Formula; Case; Method; Remark; Result
aqueous cleavage of the Si-N bond of Si(NH2)3-NH2 (a cluster model of silicon nitride) by water (helped by acetic acid); with 3 extra explicit water molecules and 1 M etchant, via an associative route; ωB97M-V/C-PCM//B3LYP-D4; this method missed its lab check; "G(INT4, adduct) − G(separated reactants) at 25 °C -46.3 kJ/mol; G_rel of the 5th intermediate (adduct, T = 25 °C, referenced to separated reactants) -46.6 kJ/mol; G(TS4) − G(separated reactants) for Si-N cleavage at 25 °C -15.3 kJ/mol; relative Gibbs energy of the post-reaction complex (25 °C, separated reactants as zero) -88.6 kJ/mol"
H3O⁺-assisted cleavage of the Si–N bond of Si(NH2)3-N(SiH3)2 (a Si3N4 model cluster) by H3PO4 in water; microsolvated by 3 additional H2O, c(preassociated etchant) = 1 mol/L, associative path; ωB97M-V/C-PCM//B3LYP-D4; this method missed its lab check; "G(INT4, adduct) − G(separated reactants) at 25 °C -139.9 kJ/mol; relative Gibbs free energy of TS5 (3 H transfers, 25 °C, separated reactants = 0) -66.7 kJ/mol; G_rel of the 5th intermediate (adduct, T = 25 °C, referenced to separated reactants) -108.5 kJ/mol; TS6 Gibbs energy vs. free reactants (Si-N bond rupture, 25 °C) -89.4 kJ/mol; relative Gibbs energy of the post-reaction complex (25 °C, separated reactants as zero) -108.4 kJ/mol"
aqueous-phase oxidation of SiHF2-H at the Si-H bond by the HO2⁻ anion; microsolvated by 3 additional H2O, c(etchant) = 1 mol/L, oxidation in multiple steps; ωB97M-V/SMD//B3LYP-D4; this method missed its lab check; "G(INT4, adduct) − G(separated reactants) at 25 °C -49.5 kJ/mol; relative Gibbs energy of the post-reaction complex (25 °C, separated reactants as zero) -506.9 kJ/mol"
bond-cleaving attack of HF, accompanied by AcOH, on the Si–N bond of the Si3N4 cluster model Si(NH2)3-N(SiH3)2 in water; microsolvated by 3 additional H2O, c(preassociated etchant) = 1 mol/L, associative path; ωB97M-V/SMD//B3LYP-D4; this method missed its lab check; "G(INT4, adduct) − G(separated reactants) at 25 °C -60.8 kJ/mol; Gibbs free energy of TS5 (H transfer) relative to the separated reactants at 25 °C -41.8 kJ/mol; G_rel of the 5th intermediate (adduct, T = 25 °C, referenced to separated reactants) -53.9 kJ/mol; TS6 Gibbs energy vs. free reactants (Si-N bond rupture, 25 °C) -35.4 kJ/mol; relative Gibbs energy of the post-reaction complex (25 °C, separated reactants as zero) -114.5 kJ/mol"
aqueous-phase silicon–nitrogen bond hydrolysis assisted by NH3 in silicon nitride modeled as the Si(NH2)2(OH)-NHSiH3 cluster; with 3 extra explicit water molecules and 1 M etchant, via an associative route; ωB97M-V/SMD//B3LYP-D4; this method missed its lab check; "G(INT4, adduct) − G(separated reactants) at 25 °C 16.4 kJ/mol; G_rel of the 5th TS (Si-N bond scission, T = 25 °C, referenced to separated reactants) 18.3 kJ/mol; relative Gibbs energy of the post-reaction complex (25 °C, separated reactants as zero) -28.1 kJ/mol"
rupture of the Si–O linkage of SiF3-OSi(OH)3 (a molecular model of SiO2) on attack by HF together with H3PO4 in water; microsolvated by 3 additional H2O, c(preassociated etchant) = 1 mol/L, associative path; PBE0-D3(BJ)/SMD//B3LYP-D4; this method missed its lab check; "G(INT4, adduct) − G(separated reactants) at 25 °C 33.6 kJ/mol; G_rel of the 5th TS (Si-O bond scission, T = 25 °C, referenced to separated reactants) 38.9 kJ/mol; relative Gibbs energy of the post-reaction complex (25 °C, separated reactants as zero) 15.2 kJ/mol"
F⁻-assisted hydrolysis of the Si–N bond in the silicon nitride cluster model Si(NH2)2(OH)-NHSiH3 in aqueous solution; with 3 extra explicit water molecules and 1 M etchant, via an associative route; ωB97M-V/C-PCM//B3LYP-D4; this method missed its lab check; "G(INT4, adduct) − G(separated reactants) at 25 °C 36.6 kJ/mol; G_rel of the 5th TS (Si-N bond scission, T = 25 °C, referenced to separated reactants) 49.0 kJ/mol; relative Gibbs energy of the post-reaction complex (25 °C, separated reactants as zero) -6.7 kJ/mol"
Si nitride Si-N bond cleavage by F⁻ (Si(NH2)3-NHSi(OH)3 cluster, water as solvent); with 3 extra explicit water molecules and 1 M etchant, via an associative route; LC-ωPBE-D3(BJ)/SMD//B3LYP-D4; this method missed its lab check; "G(INT4, adduct) − G(separated reactants) at 25 °C 26.5 kJ/mol; G_rel of the 5th TS (Si-N bond scission, T = 25 °C, referenced to separated reactants) 38.4 kJ/mol; relative Gibbs energy of the post-reaction complex (25 °C, separated reactants as zero) -26.2 kJ/mol"
wet-etch step in which aqueous F⁻ together with NH4⁺ breaks the Si-O bond of Si(OSiH3)F2-OSiH3 (cluster model for SiO2); microsolvated by 3 additional H2O, c(preassociated etchant) = 1 mol/L, associative path; PBE0-D3(BJ)/SMD//B3LYP-D4; this method missed its lab check; "G(INT4, adduct) − G(separated reactants) at 25 °C 42.2 kJ/mol; relative Gibbs energy of the post-reaction complex (25 °C, separated reactants as zero) 4.8 kJ/mol"
Si-N bond breaking by HF + H3O⁺ (aqueous, SiO_xN_y cluster model Si(OSiH3)(NH2)2-NHSiH3); microsolvated by 3 additional H2O, c(preassociated etchant) = 1 mol/L, associative path; r2SCAN-D4/SMD//B3LYP-D4; this method missed its lab check; "G(INT4, adduct) − G(separated reactants) at 25 °C -80.8 kJ/mol; relative Gibbs free energy of TS5 (2 H transfers, 25 °C, separated reactants = 0) -83.7 kJ/mol; G_rel of the 5th intermediate (adduct, T = 25 °C, referenced to separated reactants) -126.9 kJ/mol; TS6 Gibbs energy vs. free reactants (Si-N bond rupture, 25 °C) -107.5 kJ/mol; relative Gibbs energy of the post-reaction complex (25 °C, separated reactants as zero) -133.3 kJ/mol"
acid hydrolysis of the Si–N bond of Si(NH2)2-NH in the Si(NH2)2NH(SiH2NH) ring (silicon nitride cluster model) with H3O⁺ in aqueous solution; with 3 extra explicit water molecules and 1 M etchant, via an associative route; ωB97M-V/SMD//B3LYP-D4; this method missed its lab check; "G(INT4, adduct) − G(separated reactants) at 25 °C -98.3 kJ/mol; G_rel of the 5th TS (Si-N bond scission, T = 25 °C, referenced to separated reactants) -94.1 kJ/mol; relative Gibbs energy of the post-reaction complex (25 °C, separated reactants as zero) -167.7 kJ/mol"
the aqueous cleavage of the Si-N bond of Si(NH2)2F-NHSiH3 (a cluster model of silicon nitride) by water; 4 further explicit waters, in pure water, associative path; LC-ωPBE-D3(BJ)/SMD//B3LYP-D4; this method missed its lab check; "G(INT4, adduct) − G(separated reactants) at 25 °C 26.1 kJ/mol; G_rel of the 5th intermediate (adduct, T = 25 °C, referenced to separated reactants) 10.9 kJ/mol; TS6 Gibbs energy vs. free reactants (Si-N bond rupture, 25 °C) 25.2 kJ/mol; relative Gibbs energy of the post-reaction complex (25 °C, separated reactants as zero) -66.3 kJ/mol"
Si–N bond cleavage by HF at Si(NH2)2-NH in the Si(NH2)2NH(SiH2NH)2 ring (silicon nitride cluster model) in aqueous solution; with 3 extra explicit water molecules and 1 M etchant, via an associative route; ωB97M-V/SMD//B3LYP-D4; this method missed its lab check; "G(INT4, adduct) − G(separated reactants) at 25 °C -7.3 kJ/mol; relative Gibbs energy of the post-reaction complex (25 °C, separated reactants as zero) -83.9 kJ/mol"
attack of NH3(aq) that breaks the Si–N bond of Si(NH2)2F-NHSiH3 (a cluster representing silicon nitride); with 3 extra explicit water molecules and 1 M etchant, via an associative route; PBE0-D3(BJ)/SMD//B3LYP-D4; this method missed its lab check; "G(INT4, adduct) − G(separated reactants) at 25 °C 65.1 kJ/mol; Gibbs free energy of TS5 (H transfer) relative to the separated reactants at 25 °C 64.0 kJ/mol; G_rel of the 5th intermediate (adduct, T = 25 °C, referenced to separated reactants) 64.6 kJ/mol; TS6 Gibbs energy vs. free reactants (Si-N bond rupture, 25 °C) 74.0 kJ/mol; relative Gibbs energy of the post-reaction complex (25 °C, separated reactants as zero) 5.1 kJ/mol"
NH3-assisted hydrolysis of the Si–O bond in the SiO2 cluster model SiF3-OSiH3 in aqueous solution; with 3 extra explicit water molecules and 1 M etchant, via an associative route; r2SCAN-D4/SMD//B3LYP-D4; this method missed its lab check; "G(INT4, adduct) − G(separated reactants) at 25 °C -0.5 kJ/mol; relative Gibbs energy of the post-reaction complex (25 °C, separated reactants as zero) -35.4 kJ/mol"
the aqueous cleavage of the Si-N bond of Si(NH2)3-NHSi(OH)3 (a cluster model of silicon nitride) by water; 3 further explicit waters, in pure water, associative path; LC-ωPBE-D3(BJ)/SMD//B3LYP-D4; this method missed its lab check; "G(INT4, adduct) − G(separated reactants) at 25 °C 1.6 kJ/mol; G_rel of the 5th TS (Si-N bond scission, T = 25 °C, referenced to separated reactants) 28.9 kJ/mol; relative Gibbs energy of the post-reaction complex (25 °C, separated reactants as zero) -71.6 kJ/mol"